At the r2SCAN level, AuAlS2 (R-3m) shows an electron effective mass for density of states calculations of 0.78 mₑ, an electron effective mass in the lightest direction of 0.28 mₑ, a m*e along the heaviest axis of 0.46 mₑ, an energy separation to the next conduction band at the CBM of 2.19 eV, a hole density-of-states effective mass of 2.72 mₑ and a hole effective mass in the lightest direction of 0.65 mₑ.
At the r2SCAN+rVV10 level, BaPbS2 (P4/mmm) shows an electron effective mass for density of states calculations of 0.42 mₑ, an electron effective mass in the lightest direction of 0.16 mₑ, a m*e along the heaviest axis of 0.82 mₑ, an energy separation to the next conduction band at the CBM of 0.48 eV, a hole density-of-states effective mass of 0.37 mₑ and a hole effective mass in the lightest direction of 0.24 mₑ.
At the r2SCAN+rVV10 level, KSb (P2_1/c) shows an electron effective mass for density of states calculations of 0.77 mₑ, an electron effective mass in the lightest direction of 0.39 mₑ, a m*e along the heaviest axis of 0.71 mₑ, an energy separation to the next conduction band at the CBM of 0.60 eV, a hole density-of-states effective mass of 3.36 mₑ and a hole effective mass in the lightest direction of 0.98 mₑ.
At the r2SCAN+rVV10 level, BaGa2Te4 (I-4) shows an electron effective mass for density of states calculations of 1.44 mₑ, an electron effective mass in the lightest direction of 0.78 mₑ, a m*e along the heaviest axis of 1.81 mₑ, an energy separation to the next conduction band at the CBM of 0.16 eV, a hole density-of-states effective mass of 2.01 mₑ and a hole effective mass in the lightest direction of 0.74 mₑ.
At the r2SCAN+rVV10 level, Rb2PdI2Br4 (I4/mmm) shows an electron effective mass for density of states calculations of 0.406 mₑ, an electron effective mass in the lightest direction of 0.058 mₑ, a m*e along the heaviest axis of 1.244 mₑ, an energy separation to the next conduction band at the CBM of 0.88 eV, a hole density-of-states effective mass of 4.084 mₑ and a hole effective mass in the lightest direction of 0.981 mₑ.
At the r2SCAN+rVV10 level, Cu2FeGaS4 (I-4) shows an electron effective mass for density of states calculations of 3.05 mₑ, an electron effective mass in the lightest direction of 1.52 mₑ, a m*e along the heaviest axis of 4.33 mₑ, an energy separation to the next conduction band at the CBM of 0.50 eV, a hole density-of-states effective mass of 1.61 mₑ and a hole effective mass in the lightest direction of 1.08 mₑ.
At the r2SCAN level, Tl2PtAs2S6 (P-3) shows an electron effective mass for density of states calculations of 2.98 mₑ, an electron effective mass in the lightest direction of 0.66 mₑ, a m*e along the heaviest axis of 1.00 mₑ, an energy separation to the next conduction band at the CBM of 0.95 eV, a hole density-of-states effective mass of 2.28 mₑ and a hole effective mass in the lightest direction of 1.79 mₑ.
According to r2SCAN+rVV10, InGa2Se3 (C2/c) has an electron effective mass for density of states calculations of 0.14 mₑ, an electron effective mass in the lightest direction of 0.14 mₑ, a m*e along the heaviest axis of 0.15 mₑ, an energy separation to the next conduction band at the CBM of 0.51 eV, a hole density-of-states effective mass of 0.73 mₑ and a hole effective mass in the lightest direction of 0.14 mₑ.
According to r2SCAN+rVV10, Tl2CaSe2 (R-3m) has an electron effective mass for density of states calculations of 2.73 mₑ, an electron effective mass in the lightest direction of 0.98 mₑ, a m*e along the heaviest axis of 1.03 mₑ, an energy separation to the next conduction band at the CBM of 0.62 eV, a hole density-of-states effective mass of 0.32 mₑ and a hole effective mass in the lightest direction of 0.18 mₑ.
At the r2SCAN+D4 level, Li2BiCuI6 (R3) shows an electron effective mass for density of states calculations of 5.12 mₑ, a minimum CB to CB+1 separation ΔE_min around the CBM of 0.13 eV, an electron effective mass in the lightest direction of 1.25 mₑ, a m*e along the heaviest axis of 1.92 mₑ, an energy separation to the next conduction band at the CBM of 0.38 eV and a hole density-of-states effective mass of 5.87 mₑ.
According to r2SCAN, Ba3Sc2O5Te (P4/mmm) has an electron effective mass for density of states calculations of 0.878 mₑ, an electron effective mass in the lightest direction of 0.401 mₑ, a m*e along the heaviest axis of 0.817 mₑ, an energy separation to the next conduction band at the CBM of 1.75 eV, a hole density-of-states effective mass of 5.092 mₑ and a hole effective mass in the lightest direction of 0.526 mₑ.
According to r2SCAN, calcite-type indium borate has an electron effective mass for density of states calculations of 0.46 mₑ, an electron effective mass in the lightest direction of 0.40 mₑ, a m*e along the heaviest axis of 0.64 mₑ, an energy separation to the next conduction band at the CBM of 3.56 eV, a hole density-of-states effective mass of 6.49 mₑ and a hole effective mass in the lightest direction of 1.38 mₑ.
In experiments on AgBr (Fm-3m), the hole mass is 0.79 m_e (single crystal, polaron mass; one of two values from band anisotropy, cyclotron resonance). In experiments on AgBr (rocksalt, Fm-3m), the electron mass is 0.288 m_e (polaron mass, cyclotron resonance). According to r2SCAN+rVV10, silver bromide (AgBr) (Cmcm) has an electron effective mass for density of states calculations of 0.22 mₑ, an electron effective mass in the lightest direction of 0.21 mₑ, a m*e along the heaviest axis of 0.24 mₑ, an energy separation to the next conduction band at the CBM of 2.04 eV, a hole density-of-states effective mass of 3.71 mₑ and a hole effective mass in the lightest direction of 0.47 mₑ.
According to r2SCAN, Cd2Ge3O8 (C2/m) has an electron effective mass for density of states calculations of 0.27 mₑ, an electron effective mass in the lightest direction of 0.26 mₑ, a m*e along the heaviest axis of 0.28 mₑ, an energy separation to the next conduction band at the CBM of 3.98 eV, a hole density-of-states effective mass of 3.73 mₑ and a hole effective mass in the lightest direction of 1.16 mₑ.
At the r2SCAN level, TlFeF4 (P4/mmm) shows an electron effective mass for density of states calculations of 33.42 mₑ, an electron effective mass in the lightest direction of 30.87 mₑ, an energy separation to the next conduction band at the CBM of 0.17 eV, a hole density-of-states effective mass of 8.74 mₑ, a hole effective mass in the lightest direction of 2.58 mₑ and a highest hole effective mass in any crystal direction of 17.73 mₑ.
At the r2SCAN level, antifluorite Rb2O (Fm-3m) shows an electron effective mass for density of states calculations of 0.37 mₑ, an electron effective mass in the lightest direction of 0.37 mₑ, a m*e along the heaviest axis of 0.37 mₑ, an energy separation to the next conduction band at the CBM of 3.16 eV, a hole density-of-states effective mass of 15.10 mₑ and a hole effective mass in the lightest direction of 4.31 mₑ.
At the r2SCAN+rVV10 level, Sr3PbSe4 (I4/mmm) shows an electron effective mass for density of states calculations of 0.56 mₑ, an electron effective mass in the lightest direction of 0.17 mₑ, a m*e along the heaviest axis of 1.95 mₑ, an energy separation to the next conduction band at the CBM of 0.26 eV, a hole density-of-states effective mass of 1.03 mₑ and a hole effective mass in the lightest direction of 0.19 mₑ.
According to r2SCAN+rVV10, Ag2FeGaS4 (I-4) has an electron effective mass for density of states calculations of 4.73 mₑ, an electron effective mass in the lightest direction of 3.09 mₑ, a m*e along the heaviest axis of 38.8 mₑ, an energy separation to the next conduction band at the CBM of 0.02 eV, a hole density-of-states effective mass of 8.27 mₑ and a hole effective mass in the lightest direction of 3.53 mₑ.
According to r2SCAN, Ba4HfSn3O12 (Im-3m) has an electron effective mass for density of states calculations of 0.31 mₑ, an electron effective mass in the lightest direction of 0.32 mₑ, a m*e along the heaviest axis of 0.32 mₑ, an energy separation to the next conduction band at the CBM of 2.35 eV, a hole density-of-states effective mass of 6.52 mₑ and a hole effective mass in the lightest direction of 2.01 mₑ.
At the r2SCAN+rVV10 level, ordered BiI0.5Br0.5 (C2/m) shows an electron effective mass for density of states calculations of 0.32 mₑ, an electron effective mass in the lightest direction of 0.12 mₑ, a m*e along the heaviest axis of 1.59 mₑ, an energy separation to the next conduction band at the CBM of 0.77 eV, a hole density-of-states effective mass of 1.14 mₑ and a hole effective mass in the lightest direction of 0.37 mₑ.
At the r2SCAN+rVV10 level, TlF (P4/nmm) shows an electron effective mass for density of states calculations of 1.03 mₑ, an electron effective mass in the lightest direction of 0.31 mₑ, a m*e along the heaviest axis of 0.51 mₑ, an energy separation to the next conduction band at the CBM of 0.94 eV, a hole density-of-states effective mass of 6.84 mₑ and a hole effective mass in the lightest direction of 1.63 mₑ.
According to r2SCAN, KTlCu2O2 (Imm2) has an electron effective mass for density of states calculations of 1.31 mₑ, an electron effective mass in the lightest direction of 0.28 mₑ, a m*e along the heaviest axis of 1.449 mₑ, an energy separation to the next conduction band at the CBM of 0.83 eV, a hole density-of-states effective mass of 2.38 mₑ and a hole effective mass in the lightest direction of 1.037 mₑ.
According to r2SCAN, Sr4Ga5Al3O16 (P1) has an electron effective mass for density of states calculations of 0.41 mₑ, an electron effective mass in the lightest direction of 0.40 mₑ, a m*e along the heaviest axis of 0.43 mₑ, an energy separation to the next conduction band at the CBM of 2.30 eV, a hole density-of-states effective mass of 11.82 mₑ and a hole effective mass in the lightest direction of 7.94 mₑ.
At the r2SCAN level, Cd5Te4I2 (P-4m2) shows an electron effective mass for density of states calculations of 0.15 mₑ, an electron effective mass in the lightest direction of 0.14 mₑ, a m*e along the heaviest axis of 0.18 mₑ, an energy separation to the next conduction band at the CBM of 1.26 eV, a hole density-of-states effective mass of 1.74 mₑ and a hole effective mass in the lightest direction of 0.61 mₑ.